Calculated properties

Formula & Symmetry & Theory & Result \\
\hline
Li$_2$Ca$_3$MgSi$_2$N$_6$ & C2/m & DFT (r2SCAN) & electron density of states mass 2.0 m_e; effective density of conduction states at 300 K 7.1e+19 per cm³; distance to the next conduction band 0.32 eV; hole mass 1.7 m_e; hole density of states mass 2.7 m_e; effective density of valence states at 300 K 1.1e+20 per cm³ \\
NiRhO$_2$ & R-3m & r2SCAN+U & colour CIELAB (L*) 80; colour CIELAB (a*) 4; colour CIELAB (b*) 21; colour CIELAB (C*) 21 \\
Ce$_2$Pt$_4$BeSi$_3$ & P-4m2 & DFT (r2SCAN) & electrons per atom (filled shells, Si 3p) 2.8; band centre from the Fermi level (filled shells, Si 3p) -3.97 eV \\
LaNiRuSi2 & I-4m2 & DFT (r2SCAN) & states at the Fermi level per eV per atom of its element (La 5d) 0.60; states at the Fermi level per eV per atom of its element (La 4f) 0.077; states at the Fermi level per eV per atom of its element (Ni 3d) 0.39; states at the Fermi level per eV per atom of its element (Ru 4d) 0.52; states at the Fermi level per eV per atom of its element (Si 3p) 0.21 \\